First-principles data

| compound | case | theory | remark | total electron-impact ionization cross section at 12 eV [Å²] | total electron-impact ionization cross section at 15 eV [Å²] | total electron-impact ionization cross section at 20 eV [Å²] | total electron-impact ionization cross section at 30 eV [Å²] | total electron-impact ionization cross section at 50 eV [Å²] | total electron-impact ionization cross section at 70 eV [Å²] |
|---|---|---|---|---|---|---|---|---|---|
| gaseous TiCl4(thf) | name: tetrachloro(tetrahydrofuran)titanium | binary-encounter-Bethe (BEB) theory on G0W0 levels//ωB97X-D3(BJ) | not checked against measurements | 0.488 | 4.03 | 10.8 | 20.4 | 28.0 | 29.6 |
| gaseous SnF2 | name: tin difluoride | binary-encounter-Bethe (BEB) theory on G0W0 levels//ωB97X-D3(BJ) | not checked against measurements | 0.0549 | 0.438 | 1.68 | 3.53 | 5.23 | 5.81 |
| gaseous YCl2(OtBu) | name: (tert-butoxo)dichloroyttrium | binary-encounter-Bethe (BEB) theory on Hartree-Fock orbitals with an ωB97M-V threshold | not checked against measurements | 0.215 | 2.43 | 7.41 | 14.3 | 20.3 | 21.6 |
| gaseous SnClBr3 | name: tribromochlorotin | binary-encounter-Bethe (BEB) theory on G0W0 levels//ωB97X-D3(BJ) | not checked against measurements | 0.387 | 3.51 | 8.59 | 14.7 | 18.8 | 19.0 |
| gaseous Mg(OH)(hfac) | name: (hexafluoroacetylacetonato)(hydroxo)magnesium | binary-encounter-Bethe (BEB) theory on Hartree-Fock orbitals with an ωB97M-V threshold | not checked against measurements | 0.193 | 0.956 | 2.86 | 8.17 | 14.5 | 17.1 |
| gaseous InBr3(CO) | name: tribromo(carbonyl)indium | binary-encounter-Bethe (BEB) theory on G0W0 levels//ωB97X-D3(BJ) | not checked against measurements | 0.910 | 4.04 | 8.52 | 14.2 | 18.5 | 19.1 |
| gaseous V(NtBu)Cl3 | name: (tert-butylimido)trichlorovanadium | binary-encounter-Bethe (BEB) theory on Hartree-Fock orbitals with an ωB97M-V threshold | not checked against measurements; its ionization threshold is unsure | 0.389 | 2.09 | 7.38 | 15.1 | 21.8 | 23.3 |
| gaseous CH | name: methylidyne | binary-encounter-Bethe (BEB) theory on G0W0 levels//ωB97X-D3(BJ) | not checked against measurements | 0.0768 | 0.461 | 1.03 | 1.83 | 2.45 | 2.56 |
| gaseous TiCl4(NMe3) | name: tetrachloro(trimethylamine)titanium | binary-encounter-Bethe (BEB) theory on G0W0 levels//ωB97X-D3(BJ) | not checked against measurements | 0.515 | 3.90 | 10.6 | 19.9 | 27.2 | 28.6 |
| gaseous SnF3I | name: trifluoroiodotin | binary-encounter-Bethe (BEB) theory on G0W0 levels//ωB97X-D3(BJ) | not checked against measurements | 0.128 | 1.03 | 3.35 | 6.85 | 9.87 | 10.7 |
| gaseous BCl3(thf) | name: trichloro(tetrahydrofuran)boron | binary-encounter-Bethe (BEB) theory on G0W0 levels//ωB97X-D3(BJ) | not checked against measurements | 0.644 | 3.29 | 8.67 | 16.6 | 23.1 | 24.4 |
| gaseous ScCl3(NHMe2) | name: trichloro(dimethylamine)scandium | binary-encounter-Bethe (BEB) theory on G0W0 levels//ωB97X-D3(BJ) | not checked against measurements | 0.358 | 3.35 | 8.51 | 15.6 | 21.2 | 22.2 |
| gaseous Sn(OMe)4 | name: tetramethoxotin | binary-encounter-Bethe (BEB) theory on G0W0 levels//ωB97X-D3(BJ) | not checked against measurements | 0.541 | 2.34 | 7.03 | 14.2 | 20.7 | 22.5 |
| gaseous WF5(NHMe) | name: pentafluoro(methylamido)tungsten | binary-encounter-Bethe (BEB) theory on G0W0 levels//ωB97X-D3(BJ) | not checked against measurements | 0.0714 | 0.408 | 2.74 | 7.40 | 12.2 | 14.2 |
| gaseous BCl3(SMe2) | name: trichloro(dimethyl sulfide)boron | binary-encounter-Bethe (BEB) theory on G0W0 levels//ωB97X-D3(BJ) | not checked against measurements | 0.670 | 3.32 | 8.55 | 15.8 | 21.4 | 22.3 |